Computed values

rev-vdW-DF2 gives the reaction Ru(Me-amd)2(CO)* → Ru(Me-amd)2* + CO* on Ru(10-11) (Me-amd: N,N'-dimethylacetamidinate) (remark: this method puts whole depositions too far uphill) an energy change of the surface reaction, each species adsorbed on its own of -0.59 eV.
optB88-vdW//rev-vdW-DF2 predicts that cyclo[C(CH2CH3)CH2CH2CH2CH2CH2]_ads → cyclo[C(CH2CH3)CH2CH2CH2CH2CH]_ads + H_ads at the molybdenum (111) surface (remark: not checked against measurements) has an energy change of the surface reaction, each species adsorbed on its own of -0.41 eV.